crystal; space group; theory; result
Sc5Ti3N8; R-3m; r²SCAN; "width of hyperbolic range 0.00 eV; mean interband ε2 from 800 to 2500 nm 2.7"
Sr2BiF8; Immm; r²SCAN; "reflectance (450 nm) 5 %; reflectance (550 nm) 6 %; reflectance (633 nm) 6 %; reflectance (650 nm) 8 %"